DFT results

When the (010) facet of PtIrO4 (space group Cmmm, orthorhombic) (6.5-Å-thick slab) is calculated with PBE, the average distance from each atom to its closest neighbor is 1.984 Å, the film thickness (nucleus to nucleus) is 5.767 Å and the smallest interatomic separation is 1.938 Å.
When Li5Cl3Br2 (space group R-3m) is calculated with HSEsol, the theoretical widest band gap in the vicinity of the Fermi level is 6.559 eV and the theoretical HOMO-LUMO gap is 6.559 eV.
When the (100) facet of AlGaInSb3 (space group Imm2, orthorhombic) (6.6-Å-thick slab) is calculated with PBEsol, the surface energy is 0.56 J/m².
We ran PET-OMat-S (machine-learned potential) on L12 Zn3Nb (space group Pm-3m, cubic) and found that its heat of formation is -0.17 eV/atom.
When AlB5N6 (space group R3, rhombohedral) is calculated with PBEsol, the unit-cell edge length a is 4.592 Å and the lattice parameter c is 12.97 Å.
When the (100) facet of CuBiSeO (space group P4/nmm, tetragonal) (3.9-Å-thick slab) is calculated with HSE06, the theoretical direct gap Eg,dir is 1.341 eV.
When ordered Li2Si0.5Ge0.5O3 (space group Cm, monoclinic) is calculated with optB86b-vdW (remark: doubtful: it includes the strain energy of another functional's geometry), the alloy formation enthalpy from the Cmc21 parent compounds Li2GeO3 and Li2SiO3 is 3.272 meV atom⁻¹.
When AlCuCoTi (space group Pmm2, orthorhombic) is calculated with LDA, the density of states within about 0.2 eV of the Fermi energy is 0.765 states/eV per atom and the average Fermi velocity is 3.112 10⁵ m/s.